H interstitial in amorphous In-Ga-Zn-O (In:Ga:Zn = 2:1:3) by r2SCAN + transition-state theory (remark: a learned potential made the glass; the activation energy is too high, to judge by measurements) → standard deviation over samples of the activation energy of the defect's diffusivity (charge +1, 100 to 400 °C) 0.12 eV
H interstitial in amorphous In-Ga-Zn-O (In:Ga:Zn = 1:2:1) by DD-PBE0 + transition-state theory with r2SCAN prefactors (remark: a learned potential made the glass; the activation energy is too high, to judge by measurements) → standard deviation over samples of the activation energy of the defect's diffusivity (charge +1, 100 to 400 °C) 0.18 eV
V_O in amorphous In-Ga-Zn-O (In:Ga:Zn = 3:1:2 at. ratio) by HISS + transition-state theory with r2SCAN prefactors (remark: a learned potential made the glass; not checked against measurements) → standard deviation over samples of the activation energy of the defect's diffusivity (charge +2, 100 to 400 °C) 0.30 eV
H_i in low-density a-InGaZnO$_{4}$ (ρ = 5.53 g/cm³) by HSE06 + transition-state theory with r2SCAN prefactors (remark: a learned potential made the glass; the activation energy is too high, to judge by measurements) → standard deviation over samples of the activation energy of the defect's diffusivity (charge +1, 100 to 400 °C) 0.11 eV